DFT results

formula  case  functional  remark  d_Cl-Hf [Å]  height h above the top non-H atom of the adsorbate-free slab [Å]
hydroxylated monoclinic ZrO2(001) surface (7.5 bridging OH/nm²)  Cl atom (in Cl3Hf; bonded to Hf; one of 2 alike) of the adsorbed product of the step O-H* + HfCl4 → O-HfCl3* + HCl, 0.93 nm⁻² coverage  r²SCAN+rVV10  the product may have lower forms  2.39  2.8
pristine α-Al2O3(0001)  Cl atom (in Cl3Hf; bonded to Hf) of the adsorbed product of the step HfCl4 → HfCl3* + Cl*, 0.73 nm⁻² coverage  r²SCAN+rVV10  the product may have lower forms  2.32  3.2